## TiSe2 (titanium diselenide), sheet, on the lattice of GeSe2
rev-vdW-DF2 results
electron work function: 5.46 eV

## RuAg4 in P-1
DFT (LDA) results
remark: not the ground state
volume: 15.6 Å3/atom

## Na3SbS3 (sodium thioantimonate(III)) in R3c, no. 161
HSE06@PBE results
computed minimum direct band gap: 3.470 eV

## Ga6InAlSb8 in F-43m, no. 216, at 1.5 GPa
DFT-r2SCAN results
unit-cell parameter a: 12.28 Å
ρ_calc: 5.504 g/cc
average nearest-neighbour interatomic distance: 2.647 Å
minimum distance from Al to its nearest neighbors: 2.665 Å
longest Al bond length in the first coordination shell: 2.665 Å
volume change: -2.647 %

## cubic Laves phase Al2Sc
PW91 results
density of states within about 0.2 eV of the Fermi energy: 0.604 states/eV per atom

## Hf2CN in R-3m, no. 166, -0.5% uniaxial strain along [100]
DFT-PBE results
density of states within about 0.2 eV of the Fermi energy: 0.225 states/eV per atom
average electron speed at the Fermi level: 8.878 10⁵ m/s
strain energy: 0.428 meV/atom
σ_uniaxial (tensile > 0): -2.237 GPa

## Ge2BiSbS5 in Cm, no. 8, -1% uniaxial strain along [001]
DFT-PBEsol results
remark: doubtful: the gap is so narrow that the bands may be crossed or inverted
computed electronic band gap: 0.12 eV

## Ca3Ru2MnO9 in P1
PBE+U results
magnetic moment: 0.33 μB per atom